Computed values

1. reconstructed NH2,NH-terminated amorphous Si3N4 after addition of HF at 3.4 per nm², recoil ejection of Si from the surface, kick along the outward normal to the Si atom and not to its ligands, which has 3 Si-N and 1 Si-F bonds to the surface or its ligands and lies 2.02 Å below the highest atom, 1.16 nm² cell at 0 K, one trajectory after a recoil of 19.0 eV, the departing fragment being the kicked atoms with any ligands that hung on them, less any that have broken away: r2SCAN molecular dynamics (remark: a learned potential made the glass) magnetic moment within the departing fragment's atomic spheres at 112.81 fs 0.30 μ_B, magnetic moment within the departing fragment's atomic spheres at 135.27 fs 0.33 μ_B
2. reaction Ti(CH3)2Cp2* → Ti(CH3)2(Cp)* + (Cp)* on Si-terminated C54-TiSi2(111) precovered with 8.8 Si per nm², periodic surface cell of 1.82 square nanometres: optB88-vdW//rev-vdW-DF2 (remark: the same calculation in rev-vdW-DF2 missed its lab check on clean surfaces' barriers; the search may have missed a lower arrangement of the layer; it binds differently on the clean surface) E_TS(covered) − E_TS(clean), both relative to the gas phase 0.18 eV
3. Pca2₁ Hf0.5Zr0.5O2 with 12.5% Eu on cation sites, compensated by vacancies on 3.12% of O sites, no applied stress, random alloy modelled by one Hf14Zr14Eu4O62 SQS, single-domain, axis convention: 1 the longest axis, 3 parallel to P on the fluorite-referenced branch: r2SCAN+rVV10 (remark: not checked against measurements) elastic stiffness constant C44 75 GPa, elastic stiffness constant C55 61 GPa, elastic stiffness constant C66 98 GPa
4. zircon-type HfSiO4, vanadium substitutional on hafnium, total spin moment of 2 μB in the -1 charge state and 3 μB in the -2 charge state: r2SCAN meta-GGA (remark: such barriers missed their lab check, and real ones can be far lower) electron capture barrier from Marcus theory (initial charge state -1) 0.03 eV, nonradiative hole capture barrier in the Marcus approximation, charge state -2 before capture 2.33 eV
5. complex of one oxygen vacancy and 2 fluorine atoms near the a-Hf0.5Zr0.5O2/a-SiO2 interface, z = 1.2 Å into amorphous Hf0.5Zr0.5O2, with z = 0 at interface 1: r2SCAN meta-GGA (remark: one site in one model; a nearby site is lower; a lower state of another sort isn't counted; a lower structure may be missing; includes a wider rearrangement of the stack; not checked against measurements) total energy gain from adding 2 free F atoms, with the Fermi level at the top of the valence band of amorphous Hf0.5Zr0.5O2 6.34 eV, E_b relative to 2 free F atoms (positive if bound), E_F at midgap of a-Hf0.5Zr0.5O2 10.56 eV
6. hydroxyl-covered monoclinic HfO2(-111) with OH densities of 2.3 nm⁻² (terminal) and 2.3 nm⁻² (bridging), intact adsorbed CH2F2, surface coverage 0.76 nm⁻²: r2SCAN on r2SCAN+rVV10 geometries adsorption-induced vacuum level shift ΔE_vac (relative to the surface without adsorbate) -0.20 eV
7. HfF4(100) facet, reaction Hf(CH3CN)* + CH3CN(g) → Hf(CH3CN)2* at a top Hf atom (originally bonded to 6 F), in-plane supercell area: 1.52 nm2: ωB97M-V//r2SCAN+rVV10 (remark: not checked against measurements; a state may be metastable) reaction energy of ligand uptake -1.06 eV
8. regular O atom (as a self-trapping site) near the interface of amorphous HfO2 on amorphous InGaZn4O7, layer: amorphous HfO2, distance from interface 2: 3.6 Å, bonded atoms: 3 Hf: HSE06 hybrid DFT (remark: one site in one model) net spin magnetic moment in charge state 0 0.00 μ_B